Computed values

Cl on O's site in amorphous InGaZnO4, at an O site originally bonded to Ga at 1.89 Å, Ga at 1.89 Å, In at 2.20 Å, Fermi level at the conduction band minimum, against ½Cl2 and ½O2
functional: DD-PBE0
remark: a learned potential made the glass; not checked against measurements; one site in one model
defect formation energy, q = +1: 2.68 eV
defect formation energy, q = -1: 3.46 eV